Simulation summary

amorphous Ga-Zn oxide (Ga:Zn = 1:1), Zn atom (neighbours O at 1.94, 1.95 and 1.96 Å; nearest metal Ga at 2.71 Å; 2.39 Å from the defect) at an O vacancy holding two H (charge +1; as H2; the missing O was bonded to 2 Ga and 2 Zn; nearest metals Ga at 1.9 Å, Zn at 2.4 Å, Zn at 3.0 Å, Zn at 3.0 Å and Ga at 3.1 Å) | r2SCAN (remark: not checked against measurements; a learned potential made the glass; the isotropic part lacks core polarization; this form is never the stable one in HSE06) | isotropic ⁶⁷Zn hyperfine coupling 126 MHz | principal ⁶⁷Zn hyperfine value (smallest in size) 119 MHz | principal ⁶⁷Zn hyperfine value (middle in size) 121 MHz | principal ⁶⁷Zn hyperfine value (largest in size) 139 MHz
amorphous InGaZnO4 (cooled at 270 K/ps), Zn atom (neighbours O at 1.98, 2.01, 2.07, 2.23 and 2.28 Å; nearest metal Zn at 2.82 Å; 2.43 Å from the defect) at interstitial H (charge 0; as H on metal; nearest metals Zn at 1.8 Å, Ga at 2.3 Å, Zn at 2.4 Å, Ga at 2.5 Å and Ga at 3.3 Å) | r2SCAN (remark: a learned potential made the glass; the structure isn't a minimum in HSE06; the isotropic part lacks core polarization; this form is never the stable one in HSE06) | isotropic ⁶⁷Zn hyperfine coupling -9.4 MHz | principal ⁶⁷Zn hyperfine value (smallest in size) -9.0 MHz | principal ⁶⁷Zn hyperfine value (middle in size) -9.5 MHz | principal ⁶⁷Zn hyperfine value (largest in size) -9.8 MHz
amorphous oxide with a metal composition of In:Ga:Zn = 1:2:1, Zn atom (neighbours O at 1.89, 1.92, 1.99 and 2.15 Å; nearest metal In at 2.92 Å; 4.43 Å from the defect) at interstitial H (charge 0; as H on metal; nearest metals Zn at 1.7 Å, Ga at 2.5 Å, Ga at 2.8 Å, Ga at 2.9 Å and In at 2.9 Å) | r2SCAN (remark: a learned potential made the glass; the isotropic part lacks core polarization; this form is never the stable one in HSE06) | isotropic ⁶⁷Zn hyperfine coupling -5.3 MHz | principal ⁶⁷Zn hyperfine value (smallest in size) -3.4 MHz | principal ⁶⁷Zn hyperfine value (middle in size) -5.8 MHz | principal ⁶⁷Zn hyperfine value (largest in size) -6.7 MHz
amorphous oxide of Ga and Zn in the atomic ratio 1:2, Zn atom (neighbours O at 1.92, 1.97, 1.99 and 2.14 Å; nearest metal Ga at 3.00 Å; 4.4 Å from the defect) at an O vacancy (charge +1; the missing O was bonded to 4 Zn; nearest metals Zn at 1.7 Å, Zn at 1.7 Å, Zn at 2.2 Å, Zn at 3.2 Å and Zn at 3.3 Å) | HSE06 on r²SCAN geometries (remark: not checked against measurements; a learned potential made the glass; the structure isn't a minimum in HSE06; the isotropic part lacks core polarization; this form is never the stable one in HSE06) | isotropic ⁶⁷Zn hyperfine coupling 9.7 MHz | principal ⁶⁷Zn hyperfine value (smallest in size) 8.9 MHz | principal ⁶⁷Zn hyperfine value (middle in size) 9.0 MHz | principal ⁶⁷Zn hyperfine value (largest in size) 11.1 MHz